Q: What does PBE+U give for CsCuCrF6 (C2/c, monoclinic)?
A: The calculated gap between occupied and unoccupied bands at the sampled k-points (may overestimate the band gap, reported as 0 below 0.1 eV) is 0.32 eV.

Task: estimate the PBE+U result for GdNiGe3 (P2/m, monoclinic).
Answer: calculated gap between occupied and unoccupied bands at the sampled k-points (may overestimate the band gap, reported as 0 below 0.1 eV) 0.00 eV